First-principles data

C1 N1 Nb2 Ti2 in P3m1 by DFT-HSE06 -> calculated band gap 0.00 eV
Ge9Sn in I-4, +0.8% biaxial strain in the (001) plane by GFN1-xTB (tight binding) -> volume 25.1 Å^3/atom
ordered Ga₀.₅Al₀.₅N in Cm, biaxial ε_∥ = +1.5%, (100) plane by DFT-r2SCAN -> electron effective mass m* 0.25 m₀
Zr2FeIr2CoAl2 in P-4m2, +1% uniaxial strain along [001] by DFT-HSE06 -> total magnetic moment per atom 0.12 μB/atom
Hf1 La2 Sn2 in Immm by DFT-PBEsol -> lowest ω_opt(Γ) (< 0 if imaginary) 64.31 1/cm
Fe2InSi in P4/mmm by MACE-MPA-0 (machine-learned potential) -> K_0 98 GPa
Cu1 Mg1 Rb1 Te2 in I-4m2, +1% [110] uniaxial strain by DFT-PBEsol -> electron effective mass m* 0.16 m₀
Cd1 Se1 Te2 Zn2 in P3m1 by PET-OMAD-S (machine-learned potential) -> lowest ω_opt(Γ) (< 0 if imaginary) 32.30 1/cm